First-principles data

crystal; space group; case; theory; remark; Fermi contact term for ⁶⁹Ga [MHz]; anisotropic part (A∥ − a_iso)/2 of the ⁶⁹Ga hyperfine interaction [MHz]
β-Ga₂O₃; -; Li_Ga–Liᵢ pair, charge 0, spin 1/2, on the Ga site with 4 O at a mean 1.84 Å, about C1 symmetry, nucleus: Ga with 4 O at 1.81 to 1.88 Å, 1.88 Å from the atom with the most spin; DD-PBE0 on HSE06 geometries; "a lower, rearranged state exists; the isotropic part lacks core polarization"; -79.2; 1.41
wurtzite GaN; No. 186; point defect Mn_Ga, charge +1, spin 3/2, about Cs symmetry, nucleus: Ga with 4 N at 1.93 to 2.01 Å, 3.21 Å from the atom with the most spin; r²SCAN on HSE06 geometries; "the isotropic part lacks core polarization; in a test radical the isotropic part was over 25% off the all-electron value"; 19.5; 1.26